Calculated properties

When a neutral Bi atom on Si's site in Br-covered Si(001)-2×1 (2.36 nm² supercell) is calculated with RPBE//r²SCAN+rVV10 (remark: r2SCAN+rVV10 missed its lab check), the segregation energy from the ninth atomic layer to the top atomic layer (negative if favourable) is -0.68 eV, the segregation energy from the ninth atomic layer to the second atomic layer (negative if favourable) is -0.20 eV, the segregation energy from the ninth atomic layer to the third atomic layer (between the dimer rows) (negative if favourable) is -0.14 eV, the segregation energy from the ninth atomic layer to the third atomic layer (under a dimer row) (negative if favourable) is 0.06 eV, the segregation energy from the ninth atomic layer to the fourth atomic layer (between the dimer rows) (negative if favourable) is -0.18 eV and the segregation energy from the ninth atomic layer to the fourth atomic layer (under a dimer row) (negative if favourable) is 0.10 eV. We ran rev-vdW-DF2//r²SCAN+rVV10 on a neutral Te atom on Si's site in H-terminated Si(001)-(2×1) under +1.5% in-plane strain (2.44 nm² supercell) (remark: r2SCAN+rVV10 missed its lab check) and found that its segregation energy from the ninth atomic layer to the top atomic layer (negative if favourable) is -0.70 eV, its segregation energy from the ninth atomic layer to the second atomic layer (negative if favourable) is -0.39 eV, its segregation energy from the ninth atomic layer to the third atomic layer (between the dimer rows) (negative if favourable) is -0.09 eV, its segregation energy from the ninth atomic layer to the fourth atomic layer (between the dimer rows) (negative if favourable) is -0.09 eV, its segregation energy from the ninth atomic layer to the fourth atomic layer (under a dimer row) (negative if favourable) is 0.23 eV and its segregation energy from the ninth atomic layer to the sixth atomic layer (negative if favourable) is 0.00 eV.